First-principles data

Formula & Space group & Theory & Remark & Energy relative to the fluorite structure [meV/atom] \\
\hline
HfO2 & Pca21 & r2SCAN & doubtful: it includes the strain energy of another functional's geometry & -61.54 \\
monoclinic zirconium oxide & P2$_1$/c & PBEsol & - & -47.01 \\
hexagonal CoSi$_2$ (cobalt disilicide) & P6/mmm & GFN1-xTB (tight binding) & - & 489.3 \\
tetragonal CaF$_2$ (calcium difluoride) & P4/mmm & PET-MAD-S 1.6+D3(BJ) (machine-learned potential) & - & 250.1 \\